First-principles data

ZnGa₂SnN₄ (Pc), N monovacancy (V(N)) | a hydrogen-like model (on r2SCAN's band mass) (remark: a hydrogen-like estimate) | donor ionisation energy EC − ED calculated with DD-RSH-CAM 0.02 eV | depth of the deepest anion vacancy level from the nearest band edge (DD-RSH-CAM) 0.02 eV
RbSmS₂ (R3̄m) | r²SCAN | formation energy from the elements -2.1 eV per atom
CaAg6O8 (Pm-3) | r²SCAN (remark: the crystal is unstable) | decomposition energy per O₂ released -0.19 eV per molecule
V₃N₂ (R3̄c), (112̄3) surface | r²SCAN | E_surf 2.2 J/m^2